First-principles data

Task: estimate the optB86b-vdW result for a neutral vacancy on the Ga sublattice (VGa) (next to 2 Fe and 9 Ga) in Fe1 Ga12 Mn1 in Amm2 (28-atom host supercell).
Answer: density of states within about 0.4 eV of the Fermi energy 0.393 states/eV per atom

Q: What does r2SCAN give for a Sb atom occupying a Sn lattice site (SbSn) in Fe2 O6 Sc1 Sn1 in R3 (on 1 of 4 sublattice sites)?
A: The cell parameter a is 5.274 Å, the cell length c is 13.97 Å, the average distance from the dopant site to its 6 nearest neighbors is 2.224 Å and the ΔV/V (per-atom volumes) is 0.648 %.

Q: What does HSE06 give for a (110) slab of CaSnO3 (calcium stannate) (~12 Å thick, indexed on the ordered crystal's axes)?
A: The electron affinity χ is 3.53 eV.

Q: What does PBEsol give for a Ga atom occupying an Al lattice site (GaAl) (next to 6 Al, 2 Ir and 5 Pd) in Al4 Ir1 Pd3 in R3 (on 1 of 16 sublattice sites)?
A: The ΔE_sub is 0.56 eV.

Task: estimate the vdW-DF-cx result for Co3 Mn2 Ni2 Pt1 in Cmmm (remark: doubtful: it includes the strain energy of another functional's geometry).
Answer: formation enthalpy 0.01 eV per atom

Task: estimate the r2SCAN result for a neutral Zn interstitial in LaPt2Zn2 in P4/mmm (30-atom cell).
Answer: density of states within about 0.4 eV of the Fermi energy 0.455 states/eV per atom

Task: estimate the WC result for Ba3 Ca2 Sr1 in P4/mmm (remark: without LO-TO splitting).
Answer: highest Γ-point phonon frequency 133 1/cm

Q: What does HSE06 give for a neutral O interstitial defect (O_i) in Ag1 Bi4 Pd3 Sr2 in P-4m2 (30-atom host supercell)?
A: The density of states within about 0.4 eV of the Fermi energy is 0.354 states/eV per atom.